crystal; space group; case; observed; theory; remark; IP [eV]
rock salt SrO; Fm-3m; (110)-oriented surface, 7.2 Å film; -; PBEsol; -; 3.24
rutile GeO2; -; (100)-oriented surface, 8.9 Å film; -; PBEsol; -; 8.40
CsCl-type KI; -; (110)-oriented surface, 15.4 Å film; KI (Fm-3m): ionisation energy = 7.19 eV (photoelectric threshold); PBE+D4; -; 5.03
WSSe; Pm; two-dimensional crystal, 4 layers; -; PBE+D3(BJ); doubtful; 4.29
galena (PbS); -; (001)-oriented surface, 14.7 Å film; PbS (Fm-3m): ionisation energy = 5 eV (photoemission threshold); LDA; -; 4.37
ordered In0.5Al0.5N; P3m1; (11-20)-oriented surface, 5.0 Å film; -; HSE06@PBE; -; 5.98
ZnGeN2; R3m; (11-20)-oriented surface, 4.8 Å film; -; PBE; -; 5.59
4H-Ge; -; (0001)-oriented surface, 13.1 Å film, hydrogen-capped; -; r2SCAN; -; 4.50